DFT results

[ωB97M-V//r2SCAN+rVV10] amorphous SiO2 with 4.1 OH per 100 Å² of surface, HfCl4 adsorbed on a full inhibitor layer of 2,2,6,6-tetramethyl-3,5-heptanedione (enol) (bound by Hthd + OH* → C11H19O2* + H2O; 1.4 per nm²), 1.45 nm² cell (remark: not checked against measurements; one patch of a glass that a learned potential made; the reference layer relaxed to a lower form; the slab has a lower form): ΔE_ads for the molecularly adsorbed state (negative = stable) = -1.13 eV
[rev-vdW-DF2//r2SCAN+rVV10] amorphous Al2O3 with 7.2 OH per 100 Å² of surface, Mo(CO)6 adsorbed on a full inhibitor layer of acetic acid (bound by AcOH + OH* → C2H3O2* + H2O; 5.4 per nm²), 1.11 nm² cell (remark: not checked against measurements; one patch of a glass that a learned potential made; the reference layer relaxed to a lower form; the slab has a lower form): ΔE_ads for the molecularly adsorbed state (negative = stable) = -0.40 eV
[optB88-vdW//r2SCAN+rVV10] TiN (100), bare, MoO2Cl2 adsorbed on a full inhibitor layer of diethyl sulfide (bound by Et2S → C2H5S* + C2H5*; 2.2 per nm²), less one molecule per cell,, 1.78 nm² cell (remark: not checked against measurements): ΔE_ads for the molecularly adsorbed state (negative = stable) = -4.03 eV
[optB88-vdW//r2SCAN+rVV10] bare W(110), HfCl4 adsorbed on a full inhibitor layer of trimethoxy(phenyl)silane (bound by SiPh(OMe)3 → SiC9H13O3* + ½ H2; 1.3 per nm²), 1.48 nm² cell (remark: not checked against measurements; the inhibitors move aside, over an unknown barrier): ΔE_ads for the molecularly adsorbed state (negative = stable) = -1.44 eV